Compound; Space group; Theory; Result
IrTlOCl4; C2/m; r2SCAN+rVV10; formation energy -0.87 eV per atom
CoMn2Ge; P4/mmm; DFT (r2SCAN); average imaginary part of the interband relative permittivity (800–2500 nm) 24